According to RPBE-D3//r2SCAN+rVV10, EtCOOH adsorbed on hydroxylated α-Al2O3(0001), with 15.3 bridging OH per nm² (molecularly adsorbed at 0.73 per nm²) (remark: not checked against measurements) has an electronic adsorption energy ΔE_ads, exothermic negative of -0.94 eV.